{"formula": "Zr4N3H", "sg": "No. 221", "xc": "anisotropic Eliashberg theory in r2SCAN", "superconducting transition temperature from anisotropic Eliashberg theory with the r2SCAN functional [K]": 11.9}
{"formula": "ZrRhSn", "sg": "No. 216", "xc": "anisotropic Eliashberg theory in r2SCAN", "superconducting transition temperature from anisotropic Eliashberg theory with the r2SCAN functional [K]": 10.8}